Calculated properties

We ran HSE06 on BaCa3O12 [C2] and found that its theoretical bandgap energy is 4.57 eV.